First-principles data

| compound | space group | case | method | remark | result |
|---|---|---|---|---|---|
| ordered Bi2S1.5Te1.5 | - | P substitutional on S (3-fold site) in a sheet, site fraction 1/6 | DFT (LDA) | doubtful: the moment doesn't fit the electron count, so bands are partly filled on this k-mesh | total spin moment per cell 0.780 μ_B; highest spin moment of any atom 0.098 μ_B |
| Pt | Fm-3m | Ni substituting for Pt, 12.5% Ni | WC | doubtful | total spin moment per cell 1.772 μ_B |
| SnGeSi14 | Cm | neutral Si vacancy (site 5 of 10), 32-atom cell | DFT-PBEsol | doubtful | total spin moment per cell 0.144 μ_B; highest spin moment of any atom 0.018 μ_B |
| Sc2AlN3 | #10 | neutral Sc monovacancy (site 3 of 3), 24-site supercell | DFT-PBEsol | doubtful | total spin moment per cell 0.410 μ_B; highest spin moment of any atom 0.198 μ_B |
| Te6O11Br2 | #63 | Al substitutional on Te (3-fold site), site fraction 1/12 | rev-vdW-DF2 | doubtful: the moment doesn't fit the electron count, so bands are partly filled on this k-mesh | total spin moment per cell 0.600 μ_B; highest spin moment of any atom 0.064 μ_B |
| ordered W0.5Mo0.5O3 | #103 | Ta substitutional on W, site fraction 1/4 | optB88-vdW | doubtful: the moment doesn't fit the electron count, so bands are partly filled on this k-mesh | total spin moment per cell 0.512 μ_B; highest spin moment of any atom 0.067 μ_B |
| Ga3PAsSb | #156 | Si substitutional on Ga (next to 1 As and 3 P), site fraction 1/12 | revPBE | doubtful | total spin moment per cell 0.333 μ_B; highest spin moment of any atom 0.038 μ_B |
| ScAlO3 | R3c | neutral H interstitial, 70-atom cell | RPBE | - | total spin moment per cell 1 μ_B; highest spin moment of any atom 0.109 μ_B |
| ordered Ga0.6Al0.4P | #8 | neutral P on the Ga site (site 2 of 3), 30-site supercell | DFT-PBEsol | doubtful | total spin moment per cell 0.112 μ_B; highest spin moment of any atom 0.013 μ_B |
| BaBe3O4 | #190 | N substitutional on O (5-fold site), site fraction 1/32 | DFT-PBE | - | total spin moment per cell 1 μ_B; highest spin moment of any atom 0.495 μ_B |
| InTaO4 | #65 | Si substitutional on In, +2% (100) epitaxial strain ({110} in tetragonal indexing), dopant fraction 1/4 | mBJ | - | total spin moment per cell 1 μ_B; highest spin moment of any atom 0.424 μ_B |
| ZnN2O6 | #205 | Al substitutional on Zn, site fraction 1/4 | DFT-PBE | - | total spin moment per cell 1 μ_B; highest spin moment of any atom 0.089 μ_B |
| ordered GeS0.25Te0.25Se0.5 | #6 | Al substitutional on Ge (site 2 of 4), site fraction 1/16 | hybrid DFT (HSE06) | doubtful | total spin moment per cell 0.000 μ_B; highest spin moment of any atom 0.000 μ_B |
| SrMnSbF | #129 | Zn substitutional on Mn, site fraction 1/8 | PBE+U | - | total spin moment per cell 5 μ_B; highest spin moment of any atom 4.563 μ_B |
| ordered Sn0.75Ge0.25O2 | #47 | N substitutional on O (site 3 of 4), site fraction 1/16 | DFT-PBEsol | - | total spin moment per cell 1 μ_B; highest spin moment of any atom 0.563 μ_B |
| H4PF | #186 | neutral H monovacancy (next to 1 F), 36-site supercell | DFT-PBE | - | total spin moment per cell 1 μ_B; highest spin moment of any atom 0.350 μ_B |
| TiSiC2 | R3m | In substituting for Si, 1 in 7 | DFT (r2SCAN) | doubtful | total spin moment per cell 1 μ_B |
| GaP | P3m1 | Hg substituting for Ga, 1 in 18 | DFT-PBEsol | doubtful | total spin moment per cell 0.102 μ_B; highest spin moment of any atom 0.007 μ_B |
| Li3BS3 | Pnma | neutral Li vacancy (site 2 of 2), 28-atom cell | WC | - | total spin moment per cell 0.930 μ_B; highest spin moment of any atom 0.149 μ_B |
| Na3HfF8 | #63 | neutral H in an interstitial position, 24-site supercell | rSCAN | - | total spin moment per cell 1 μ_B; highest spin moment of any atom 0.459 μ_B |
| periclase (MgO) | - | neutral Mg monovacancy, 54-site supercell | r²SCAN+rVV10 | - | total spin moment per cell 2 μ_B; highest spin moment of any atom 0.201 μ_B |
| TiGeSi2O8 | #71 | P substitutional on O (next to 2 Si and 1 Ti), site fraction 1/24 | DFT-PBEsol | - | total spin moment per cell 1.074 μ_B; highest spin moment of any atom 0.342 μ_B |
| LiAg3O2 | #72 | neutral Li monovacancy, 24-site supercell | PBEsol+D3 | doubtful | total spin moment per cell 0.000 μ_B; highest spin moment of any atom 0.000 μ_B |
| ordered Sn0.5Ge0.25Si0.25O2 | #44 | Bi substitutional on Sn (site 2 of 2), 16.7% Bi-doped | r²SCAN+D3(BJ) | doubtful | total spin moment per cell 0.481 μ_B; highest spin moment of any atom 0.108 μ_B |
| BaMn2Sb2 | #139 | neutral H in an interstitial position, 25-site supercell | DFT (LDA) | - | total spin moment per cell 0.998 μ_B; highest spin moment of any atom 3.783 μ_B |
| NaYC2O6 | #5 | B substitutional on C, site fraction 1/6 | DFT (LDA) | - | total spin moment per cell 1 μ_B; highest spin moment of any atom 0.417 μ_B |
| Ba2TiMnO6 | #225 | Na substitutional on Ba, site fraction 1/8 | DFT-PBEsol | not the ground state | total spin moment per cell 11 μ_B; highest spin moment of any atom 2.394 μ_B |
| ordered Ta1.5Nb0.5O5 | #6 | F substitutional on O (site 8 of 10), 10% F-doped | DFT (LDA) | doubtful | total spin moment per cell 0.383 μ_B; highest spin moment of any atom 0.149 μ_B |
| ordered WS1.5Se0.5 | #156 | neutral W monovacancy (next to 6 S), biaxially strained by +1% in the (0001) plane, cell of 24 atoms | PBE+D3(BJ) | doubtful: the moment doesn't fit the electron count, so bands are partly filled on this k-mesh | total spin moment per cell 0.687 μ_B; highest spin moment of any atom 0.078 μ_B |
| Si | #217 | substitutional Al dopant (site 2 of 4), site fraction 1/46 | DFT-PBE | - | total spin moment per cell 0.998 μ_B; highest spin moment of any atom 0.042 μ_B |
| MgMnTe2 | P-4m2 | Bi substituting for Mn, 1 in 8 | DFT-PBEsol | - | total spin moment per cell 4 μ_B; highest spin moment of any atom 4.354 μ_B |
| ScGaO3 | #161 | N substitutional on O, 16.7% N-doped | DFT-PBEsol | - | total spin moment per cell 1 μ_B; highest spin moment of any atom 0.584 μ_B |